First-principles data

Compound; Space group; Case; Theory; Remark; Result
Ag₂HfS₆Ti₂; P3̄1m, No. 162; point defect S(Ag)×, 33-atom cell; SCAN+rVV10; -; density of states within about 0.4 eV of the Fermi level 0.481 states/eV per atom
GaMgPd₂; Fm3̄m, No. 225; point defect Ga(Mg)×, 32-atom cell; LDA; -; density of states within about 0.4 eV of the Fermi level 0.389 states/eV per atom
CHf₆N; P312, No. 149; -; r²SCAN; -; "density of states within about 0.4 eV of the Fermi level 0.598 states/eV per atom; shear modulus (Hill average) 84.43 GPa; Young's modulus (Hill average) 215.0 GPa; energy of mixing from Hf3N and Hf3C in the P6322 structure -1.786 meV/atom; Poisson's ratio (Hill average) 0.274; longitudinal speed of sound in a polycrystal 4.583 km/s"
C15b LaMgNi₄; -; -; GGA-PBEsol; -; density of states within about 0.4 eV of the Fermi level 0.859 states/eV per atom
HfAu8; I4/mmm; -; GGA-PBEsol; -; density of states within about 0.4 eV of the Fermi level 0.478 states/eV per atom
Sb₄Sc₅Te; I4/m, No. 87; -; GAM; -; density of states within about 0.4 eV of the Fermi level 0.335 states/eV per atom
AlB2-type MgB2; P6/mmm; Bi substituting for Mg, 1 in 8; HSE12s; -; density of states within about 0.4 eV of the Fermi level 0.170 states/eV per atom
B₂Ba₂CaPt₇; C2/m, No. 12; point defect V(Pt)× (12-fold site), 36-atom cell; GGA-PBEsol; -; density of states within about 0.4 eV of the Fermi level 0.267 states/eV per atom
ordered W₀.₂₅Mo₀.₇₅; Pm3̄n, No. 223; point defect Hᵢ×, 32-atom cell; r²SCAN-L; -; density of states within about 0.4 eV of the Fermi level 0.611 states/eV per atom
Zr6NiCl15; Im-3m; S substituting for Cl (site 1 of 2), 1 in 30; r²SCAN; -; density of states within about 0.4 eV of the Fermi level 0.292 states/eV per atom
Sc₃Zr; C2/m, No. 12; point defect Nᵢ×, 32-atom cell; r²SCAN+SOC; -; density of states within about 0.4 eV of the Fermi level 1.411 states/eV per atom
CuHf₃; P4/mmm, No. 123; -; LDA; -; density of states within about 0.4 eV of the Fermi level 0.921 states/eV per atom
C₄NZr₅; C2/m, No. 12; -; SOGGA; -; density of states within about 0.4 eV of the Fermi level 0.182 states/eV per atom
cubic Laves phase Co₂Sc; -; point defect V(Sc)×, 24-atom cell; AM05; -; "density of states within about 0.4 eV of the Fermi level 1.198 states/eV per atom; spin polarisation near the Fermi level -54.85 %; net spin moment of the cell 17.21 μB; largest spin moment on one atom 1.477 μB"
BaSe₂Te; P4mm, No. 99; -; PBEsol+D3(BJ); doubtful: the k-mesh, or the interpolation on it, may be too coarse; density of states within about 0.4 eV of the Fermi level 0.124 states/eV per atom
C₈Hf₃NbTa₄; P2/m, No. 10; point defect Bi(Ta) (site 1 of 3), 1 in 8; GGA-PBEsol; -; density of states within about 0.4 eV of the Fermi level 0.254 states/eV per atom